Computed values

Task: estimate the ωB97X-D3(BJ) result for the gas-phase abstraction by atomic O from Co(tmeda)Cl2, giving Co(CH3N(CH2)CH2CH2N(CH3)CH3)Cl2 and OH (tmeda: tetramethylethylenediamine).
Answer: r(C–H) of the reacting bond in the first reactant 1.10 Å, Mayer bond order in reactant 1 of the C–H bond involved in the reaction 0.95, Hirshfeld stockholder charge of the first reactant's cobalt atom 0.26 e and Hirshfeld charge q(C) at the first reactant's reaction site -0.06 e

Q: What does ωB97X-D3(BJ) give for the reactant complex of the gas-phase abstraction Al(C2H5)3 + CF3 → Al(CH3CH)(C2H5)2 + CHF3 (doublet)?
A: The interatomic distance R(C-H) for the bond cleaved during the reaction is 1.10 Å, the Mayer bond order for the carbon–hydrogen bond that undergoes cleavage in the reaction is 0.91, the C–H distance (bond formed in the reaction) is 3.05 Å and the C-H Mayer bond order (bond formed by the reaction) is 0.00.